Calculations on a bilayer of boron phosphide on MoSSe (S-Mo-Se from the bottom) in AbA Cb stacking (sites lettered from the bottom, anions in capitals, strained to a common lattice) with LDA (remark: not checked against measurements) yield a valence band edge referenced to the upper vacuum level of -5.149 eV and a conduction band minimum relative to the top vacuum level of -4.572 eV.
With r²SCAN molecular dynamics, we obtain for one impact of a neutral 15 eV Ar atom on monolayer of WS2 (incident along the normal, aimed at a point 0.1 Å from the highest W atom, on a line that passes 1.77 Å from S at the top and 1.80 Å from S at the top, slab at 0 K, at the moment of the greatest force on the projectile) (remark: one trajectory, not a mean) a force on the bombarding species of 15.2 eV/Å, a separation between the projectile and its nearest S neighbour of 2.16 Å, a vertical distance of the projectile below the host's top atom (negative above it) of -0.98 Å and an instantaneous projectile kinetic energy of 4.33 eV.
Calculations on S-doped 4H-SiC (P6₃mc, 3.0×10²¹ cm⁻³, 6.25% of Si sites substituted) (periodic array of neutral dopants, site beside 4 C (quasi-cubic), at the undoped r2SCAN lattice, site symmetry m, no spin-orbit coupling) with TASK on r²SCAN geometries (remark: not checked against measurements) yield a ΔE_C on doping, lowest sublevel of the split edge of -0.304 eV, a spectral weight of the lowest CBM-derived level of 24 %, a dopant-induced shift of the second-lowest CBM sublevel of -0.111 eV, a CB-edge spectral weight in the 2nd-lowest split level of 21 %, a doping-induced shift of the third-lowest CBM sublevel of -0.061 eV and a spectral weight of the third-lowest component of the split conduction band edge of 25 %.
Calculations on a hydroxyl's O at interstitial H (charge +1) in amorphous InGaZnO_x (In/Ga/Zn molar ratio 1/2/1) with r²SCAN with a full core hole (remark: such values missed their lab check; a learned potential made the glass; some sites include a lasting rearrangement of the glass) yield an O K-edge onset shift relative to the same atom without the defect, averaged over 32 sites of 1.77 eV, an edge-onset shift ΔE in the O K-edge absorption spectrum versus the same atom in the defect-free host, lowest of 32 sites of 0.85 eV, an O K-edge absorption onset shift relative to the same atom without the defect, maximum over 32 sites of 2.44 eV, a site-to-site variation in the shift of the oxygen K-edge onset (1σ, 32 sites) of 0.40 eV, a shift of the O K-edge absorption onset relative to the same atom without the defect, mean over the 8 sites bonded to 2 Ga of 1.64 eV and a shift in the O K-edge absorption threshold from that of the same atom with no defect, average of the 5 sites with bonds to 1 gallium and 1 zinc atoms of 1.82 eV.
With HSE06 on r²SCAN geometries, we obtain for an O atom (bonded to 3 In; 3.08 Å from the defect) at an O vacancy with one H 4.4 Å away (charge +1; as H on metal; the missing O was bonded to 1 In and 2 Ga; the metals nearest to the vacant site are Ga at 2.1 Å, Ga at 2.5 Å, In at 2.7 Å, In at 3.1 Å and Ga at 3.2 Å) in amorphous In-Ga-O with In:Ga = 2:1 (remark: such values missed their lab check; a learned potential made the glass) a ¹⁷O C_Q of -2.44 MHz.
Calculations on an interstitial nitrogen atom paired with a substitutional phosphorus atom on the molybdenum site in cubic Mo (Im3̄m) (108-site supercell, 2.84 Å apart, sharing no host neighbours, N beside 5 Mo) with r2SCAN yield a distance of the phosphorus atom from its nominal lattice position of 0.38 Å.
Calculations on the phosphorus–selenium complex (P_In–Se_P) in indium phosphide (InP) (in its lowest form at each charge) with HSE06 yield a ΔE_f (q = +1, E_F = E_VBM) at a hydrostatic volume change ΔV/V_0 = -1.5% of -4 meV, a ΔE_f (q = +1, E_F = E_VBM) at a hydrostatic volume change ΔV/V_0 = +1.5% of 1 meV, a strain-induced change in formation energy of the defect in charge state +1 with the Fermi level at the valence band maximum, most favourable orientation, (001) biaxial strain of -2% of 42 meV, a strain-induced change in formation energy of the defect in charge state +1 with the Fermi level at the valence band maximum, most favourable orientation, (001) biaxial strain of +2% of 106 meV, an E_form(ε = -1%) − E_form(ε = 0), uniaxial σ ∥ [110], q = +1, E_F = E_V, lowest-energy orientation of -9 meV and an E_form(ε = +1%) − E_form(ε = 0), uniaxial σ ∥ [110], q = +1, E_F = E_V, lowest-energy orientation of -30 meV.
Calculations on an isolated Mn adatom on monolayer MoS₂ under 3% biaxial tensile strain with transition-state theory on PBEsol with r²SCAN+rVV10's prefactor (remark: the same calculation in r2SCAN+rVV10 missed its lab check on barriers; functionals disagree on its spin) yield a surface-diffusion hop rate per path, lowest-barrier direction, 25 °C of 1.1 s⁻¹, a surface-diffusion hop rate per path, lowest-barrier direction, 100 °C of 340 s⁻¹, a surface-diffusion hop rate per path, lowest-barrier direction, 250 °C of 240000 s⁻¹ and a surface-diffusion hop rate per path, lowest-barrier direction, 400 °C of 9.1e+06 s⁻¹.
Calculations on HCHO* → CH₂* + O* on Si-terminated HfSi(210) (b < c < a) with optB88-vdW//rev-vdW-DF2 (remark: not checked against measurements) yield a ΔE of reaction with adsorbates at infinite separation of -1.67 eV.
Calculations on the reaction N(CH3)2* → CH3NCH2* + H* on Si-terminated NbSi2(10-12) precovered with 5.9 C per nm² (1.53 nm² cell) with harmonic transition-state theory on r²SCAN+rVV10//rev-vdW-DF2 (remark: the same calculation in rev-vdW-DF2 missed its lab check on clean surfaces' barriers; the surface itself rearranges; the layer rearranges into a lower form than its reference; the layer has a lower arrangement that the search missed; counts from the reactant's rearranged layer; the top may be too high, as its layer is in a higher form than the reactant's; the search may have missed a lower arrangement of the layer; the layer is metastable; a lower path, on which other bonds change too, may exist; the barrier may be too low, as DFT didn't follow the whole path) yield a 200 °C forward rate constant, log10(k/s⁻¹) of -3.1, a 300 °C forward rate constant, log10(k/s⁻¹) of -0.5 and a 400 °C forward rate constant, log10(k/s⁻¹) of 1.4.
Calculations on a bilayer of α-In2Se3-type Ga2Te3 (fourfold side down) on α-In2Se3-type Ga2Te3 (fourfold side up) in AcBbA CbBaC stacking (sites lettered from the bottom, anions in capitals) with HSE06-D3(BJ) on r²SCAN+rVV10 geometries (remark: not checked against measurements; a layer's own planes slip at some shifts, so it may keep its form only by symmetry; sensitive to the layer spacing, which this method didn't relax) yield an energy relative to AcBbA BaAcB stacking of -13.72 meV per unit cell.
With ωB97X-D3(BJ), we obtain for the gas-phase ligand-exchange reaction WO₂Cl₂ + Al(C₂H₅)₃ → WO₂(C₂H₅)Cl + Al(C₂H₅)₂Cl a r_W–C (new bond in product 1) of 2.10 Å, a Mayer bond order of the new W-C bond in the first product of 1.02, a Hirshfeld atomic charge of tungsten in product 1 of 0.78 e, an Al-Cl distance (new bond, second product) of 2.11 Å, a Mayer bond order (MBO) of the newly formed Al–Cl bond in the second product of 1.14 and a Hirshfeld charge of the aluminum atom in the second product of 0.56 e.
Calculations on the band of the antisymmetric C-H stretch of CH3 bonded to Si (3 modes per cell) at the reacting site after the step SiMe2(NMe2)2 → SiMe2(NMe2)* + NMe2* on clean (1̄11) facet of m-HfO₂ (1.3 nm² cell) with r²SCAN+rVV10 (remark: the product may have lower forms) yield an avg. bond length (stretching bonds) of 1.094 Å and a bond-projected interatomic force constant in Cartesian coordinates of 30.1 eV/Å².
With rev-vdW-DF2//r²SCAN+rVV10, we obtain for the reaction OH* + aniline → NHPh* + H2O (surface group's replacement) on a-InGaZnO₄ surface with an areal OH density of 6.9 × 10¹⁴ cm⁻² (1.16 nm² cell) (remark: not checked against measurements; one patch of a glass that a learned potential made) an adsorption energy prior to reaction (negative values indicate binding) of -1.04 eV, a reaction energy at the best site found, after byproduct desorption and relative to the separated reactants of -0.28 eV and a ΔE_rxn from separated reactants to products still adsorbed on the surface of -0.60 eV.
Calculations on a Cl atom (bonded to Si of the surface) of reacted BCl3 (split into BCl2 (on Ge) and Cl (on Si)) on Si₀.₅Ge₀.₅(100)-p(2×2) (clean, asymmetric-dimer model) (coverage 0.82 per nm²) with HSE06 ΔSCF on r²SCAN+rVV10 geometries (remark: not checked against measurements; one random arrangement of the alloy; other products may be lower) yield a Cl 2p3/2 XPS chemical shift referenced to the Cl atom bonded to B in the free BCl₃ molecule of -3.08 eV.
Calculations on an O atom (bonded to 3 In and 1 Ga; 3.55 Å from the defect) at an O vacancy with two H 2.1 and 4.1 Å away (charge +2; as one H on metal and a hydroxyl; the missing O was bonded to 1 In and 2 Ga; the metals nearest to the vacant site are Ga at 2.4 Å, In at 2.5 Å, Ga at 2.6 Å, In at 3.2 Å and In at 3.3 Å) in amorphous InGaZnO_x (In/Ga/Zn molar ratio 3/2/1) with LAK on r²SCAN geometries (remark: such values missed their lab check; a learned potential made the glass) yield a ¹⁷O C_Q of 2.80 MHz.
Calculations on Br⁻ binding to [Co(H₂O)₆]³⁺ in water to give [CoBr(H₂O)₅]²⁺ and H₂O with DLPNO-CCSD(T)/CBS//B3LYP-D4 plus ωB97M-V/SMD solvation with no outer waters (remark: the same calculation in ωB97M-V/SMD missed its lab check; the method's mean absolute error on like measurements is 9.5 log units; a large T1 diagnostic; a species may have a lower form) yield a log10 of the association constant at 25 °C of 17.1.
With r2SCAN, we obtain for F trapped at a vacancy of Si in MoSi2 (I4/mmm) (F next to 1 Mo and 4 Si) (remark: rough, from a coarse k-mesh) a V_rel of 1.2 Å³.
Calculations on the etch step *NH2 + *NH → *N + NH3(g) (NH3 forming from NH2 and a neighbouring NH; once the site has reacted with 3 HCl) on bare β-Mo2N(001) (1.44 nm² cell) with RPBE//r²SCAN+rVV10 (remark: not checked against measurements; its electronic state is in doubt; r2SCAN+rVV10's magnetism here may be an artefact; the surface is metastable, as it has a lower form) yield a desorption energy of the product molecule of 0.96 eV.
Calculations on palladium diffusion via vacancies in cubic molybdenum silicide (Mo₃Si) (Pm3̄n) (on Mo's site, paired with a vacancy of Mo) with PBEsol on r²SCAN geometries (remark: the same calculation in r2SCAN missed its lab check; an upper bound) yield a diffusion activation energy at constant vacancy concentration of 1.94 eV.
Calculations on the nearest metal to an H on metal at interstitial H (charge -1) in amorphous InGaZnO_x (In/Ga/Zn molar ratio 1/3/6) with LAK ΔSCF on r²SCAN geometries (remark: not checked against measurements; a learned potential made the glass; some sites include a lasting rearrangement of the glass; most sites probably have a lower form) yield a 1-sigma scatter of the Ga 2p core-electron binding energy shift (ΔCEBE) across 8 sites where the atom concerned is gallium of 0.24 eV and a 1-sigma scatter of the Zn 2p core-electron binding energy shift (ΔCEBE) across 23 sites where the atom concerned is zinc of 0.30 eV.
Calculations on the magnesium–silicon complex (Mg_Al–Si_Al) in corundum (Al₂O₃) (charge 0, atom: O with 1 Si at 1.84 Å, 2 Al at 1.84 to 1.89 Å and 1 Mg at 2.11 Å, 1.8 Å from the defect) with r2SCAN yield an O Bader charge q (ground state) of -1.65 e and a Δq_Bader(O) relative to the pristine bulk of 0.02 e.
With rev-vdW-DF2, we obtain for the CHC adsorbate on the CoAl(110) slab with mixed Al–Co termination and a pre-existing O adlayer of 6.6 atoms/nm² (0.91 nm² cell) a minimum bond length from adsorbed-species carbon to surface cobalt of 1.80 Å, a minimum bond length from adsorbed-species carbon to surface aluminum of 2.16 Å, a C–C bond length in the adsorbate of 1.34 Å and a carbon–hydrogen bond length in the adsorbate of 1.09 Å.
Calculations on Ho-substituted polar orthorhombic HfO₂ with Ho on 18.8% of cation sites and 4.69% of the O sites vacant to compensate it (stress-free, one quasi-random Hf26Ho6O61 cell) with r2SCAN (remark: not checked against measurements; the polar phase is strongly distorted) yield a cell parameter a of 5.225 Å, a unit-cell dimension along the b axis of 5.108 Å and a c-axis length of 5.133 Å.
With r²SCAN ΔSCF, we obtain for the titanium–yttrium complex (Ti_Hf–Y_Zr) in hafnium zirconium oxide (HfZrO₄) (Pc) (polar orthorhombic phase, Hf and Zr in alternate (001) planes, charge -1, atom: O with 1 Ti at 1.87 Å, 1 Zr at 2.14 Å and 1 Y at 2.18 Å, 1.9 Å from the defect) (remark: such values missed their lab check) an O 1s binding energy shift with respect to the corresponding site in the pristine bulk of -0.29 eV, an O 1s binding energy minus its site-averaged value in the defect-free lattice of -0.51 eV, an initial-state O 1s binding-energy shift with respect to the corresponding site in the pristine crystal of -0.11 eV and a final-state contribution to the O 1s core-level shift relative to the same site in the perfect crystal of -0.18 eV.
With r2SCAN, we obtain for an O atom (neighbours Ga at 1.86 Å (which has 4 O), Zn at 2.01 Å (4 O), Zn at 2.04 Å (4 O), In at 2.23 Å (4 O); 3.32 Å from the defect) at an O vacancy with one H 3.3 Å away (charge -1; as H on metal; the missing O was bonded to 2 In and 2 Zn; the metals nearest to the vacant site are In at 1.6 Å, Zn at 1.8 Å, Zn at 2.0 Å, Zn at 2.3 Å and Zn at 3.6 Å) in amorphous InGaZnO_x (In/Ga/Zn molar ratio 5/1/6) (remark: such values missed their lab check; a learned potential made the glass; it may ionize in a larger cell; metals trap two of the electrons, and in HSE06 such forms are almost never as stable as charge +1; the sign means little, as η is near 1) a ¹⁷O C_Q of -2.06 MHz and a quadrupolar asymmetry of 0.86.
With TASK on r²SCAN+rVV10 geometries, we obtain for sulfur-doped 2H-MoTe₂ (P63/mmc) at a doping level of 2.6×10²⁰ atoms/cm³ (1% Te-site substitution) (bulk layered crystal, periodic array of neutral dopants, at the undoped r2SCAN+rVV10 lattice, no spin-orbit coupling) (remark: not checked against measurements) an rms electron–defect scattering matrix element of the dopant multiplied by supercell volume Ω, for q = 0.71 Å⁻¹ at 0.00 eV from the conduction band edge of 18 eV Å³.
Calculations on a substitutional zirconium impurity at the gallium site (Zr_Ga) in cubic gallium aluminum phosphide (Ga₃AlP₄) (P4̄3m) (an ordered alloy) with DD-RSH-CAM (remark: a charge may not be stable; this method missed its lab check) yield a minimum stable charge state of -1 e.
With HSE06 on r²SCAN geometries, we obtain for an O atom (bonded to 3 In and 1 Zn; 3.12 Å from the defect) at an O vacancy (charge +2; the missing O was bonded to 2 In and 2 Zn; nearest metals In at 2.4 Å, In at 2.5 Å, Zn at 2.5 Å, Zn at 2.9 Å and Zn at 2.9 Å) in amorphous In-Zn oxide (In:Zn = 1:3) (remark: such values missed their lab check; a learned potential made the glass) a ¹⁷O C_Q of -5.07 MHz.
With r2SCAN, we obtain for a Zn atom (bonded to 4 O and 1 H; to 5 O without the defect; 1.73 Å from the defect) at interstitial H (charge -1; as H on metal; nearest metals Zn at 1.7 Å, Zn at 1.7 Å, Ga at 2.6 Å, Ga at 3.0 Å and Zn at 3.4 Å) in amorphous Ga-Zn-O with Ga:Zn = 1:1 (remark: such values missed their lab check; a learned potential made the glass; the structure isn't a minimum in HSE06; usually not the lowest form at this charge) a QCC C_Q for Zn-67 of 22.1 MHz and a quadrupolar asymmetry of 0.25.
Calculations on a C atom (in a molecule with no bond to the surface; bonded to 2 N) of intact adsorbed 1,3-dimethylimidazol-2-ylidene on α-cristobalite SiO₂(101) surface with 2.4 OSi(CH3)3 and 2.4 OH groups per nm² (coverage 0.61 per nm²) with r²SCAN+rVV10 (remark: one of several forms of this termination) yield a bond length d(C-N) of 1.35 Å and a z coordinate relative to the highest non-hydrogen atom of the slab without adsorbate of -1.1 Å.
Calculations on the boron–hydrogen complex (B_Be–Hᵢ) in α-BeO (charge 0, atom: O with 3 Be at 1.57 Å, 2.4 Å from the defect) with r²SCAN ΔSCF (remark: such values missed their lab check) yield an O 1s core-level shift (CLS) referenced to the ideal bulk crystal of -1.41 eV, an initial-state term of ΔE_B(O 1s) (defective minus perfect crystal) of -1.36 eV and a final-state term of the O 1s CLS (referenced to the defect-free bulk) of -0.05 eV.